A C atom (in C12H14Hf; bonded to H, 2 C and Hf; one of 8 alike) of the adsorbed product of the step O-Hf(MeCp)2(OMe)* + H → O-Hf(MeCp)2* + MeOH (earlier: Hf(MeCp)2Me(OMe) binds at O-H and loses Me as CH4) on hydroxylated α-cristobalite SiO₂(101) (single silanols, 4.9 OH/nm²) (coverage 0.61 per nm²) was studied in r2SCAN on r2SCAN+rVV10 geometries (remark: the product may have lower forms), where its ground-state Bader charge of C equals -0.11 e, its QTAIM charge of C in the presence of the core hole, including the hole's charge equals -1.27 e, its gain in QTAIM electron population of the adsorbate due to the core hole (exaggerates the charge transfer) equals 0.10 and its max–min spread in initial-state C 1s chemical shifts among like atoms equals 0.26 eV.